Calculated properties

[HSE06 ΔSCF on r²SCAN+rVV10 geometries] bare Ge(100), with buckled dimers (p(2×2)), surface Ge atom (bonded to 3 Ge, and to Al of the adsorbate; 0.2 Å below the adsorbate-free surface's top heavy atom) beside the adsorbed product of the step AlMe2(OiPr) → AlMe(OiPr)* + Me*, coverage 0.78 per nm² (remark: its lab check passed, but had no case like this; a 3p hole stands in for the 3d one; the product may have lower forms): E_B(Ge 3d5/2) (adsorbate-free surface E_vac = 0, calibrated to one experimental line) = 33.73 eV, Ge 3d5/2 CLS relative to the substrate component = -0.09 eV